Calculated properties

When VMgF₆ in #12 (+2% biaxial strain in the (100) plane, other dimensions held) is calculated with r2SCAN, the mean distance to the nearest neighbour is 1.827 Å, the shortest distance from F to its first shell of neighbours is 1.757 Å and the longest distance from F to its first shell of neighbours is 1.986 Å.
When Pd3Cu2 in R-3m is calculated with HSE06, the volume is 13.9 Å³/atom.
When GaCo₄Ru₃ in #123 is calculated with MACE-MPA-0 (machine-learned potential), the bulk modulus is 215 GPa.
We ran r2SCAN on PbAg₈ in #139 and found that its lattice constant a is 8.910 Å, its lattice constant c is 4.184 Å, its density is 10.70 g/cm³ and its mean distance to the nearest neighbour is 2.874 Å.